{"formula": "NaMg2Al2PTe4", "sg": "P21", "xc": "r²SCAN", "density ρ [g/cm3]": 3.64, "E_compound − E_competing phases [meV per atom]": 67, "energy of cohesion [eV atom⁻¹]": 3.26}
{"formula": "Al7Pd16Ti3Zr3", "sg": "P4/mmm", "xc": "r²SCAN", "magnetic moment per atom [μ_B/atom]": 0.00}
{"formula": "Bi3Li2RbSe3S3", "sg": "C2/m", "xc": "HSE06", "computed energy gap [eV]": 1.87}
{"formula": "NaGe10MoTe8Se4 (11-20)", "sg": "P3m1", "xc": "r2SCAN+rVV10", "specific surface energy [J/m^2]": 0.50}
{"formula": "FrMgSb", "sg": "Pnma", "xc": "HSE06", "computed minimum direct energy gap [eV]": 1.49, "computed band gap in the presence of spin-orbit coupling [eV]": 1.32}
{"formula": "InAcO3", "sg": "P63cm", "xc": "HSE06", "computed minimum direct energy gap [eV]": 3.41, "computed band gap in the presence of spin-orbit coupling [eV]": 3.24}
{"formula": "TaFeCa2O6 (112)", "sg": "P21/c", "xc": "r2SCAN+U", "specific surface energy [J/m^2]": 1.37}
{"formula": "magnesium tetraboride", "sg": "Pnma", "xc": "r2SCAN+rVV10", "density ρ [g/cm3]": 2.53, "E_compound − E_competing phases [meV per atom]": -3, "energy of cohesion [eV atom⁻¹]": 5.58, "measured": "density = 2.495 g/cm³ (pycnometry)"}